| Formula | Space group | System | Method | Remark | Result |
|---|---|---|---|---|---|
| ruthenium diboride (RuB$_{2}$) | - | (100)-oriented slab, ca. 7 Å thick, outermost ruthenium exchanged for iridium | GGA-PBEsol | - | work function 5.30 eV |
| Mg$_{2}$PBr (11$\bar{2}$0) | R3m | 4.2 Å slab | SCAN | doubtful: it includes the strain energy of another functional's geometry | surface energy per unit area 0.38 J m-2 |
| lanthanum tritelluride (LaTe$_{3}$) | - | neutral Te vacancy (6-fold site) in a sheet, 32-atom simulation cell, Te-rich chemical potentials | GGA-PBE | doubtful | defect formation enthalpy ΔH$_{f}$ 0.75 eV |
| CdAl$_{7}$ intermetallic | P2/m | - | MACE-MPA-0 (machine-learned potential) | - | compression modulus 76 GPa |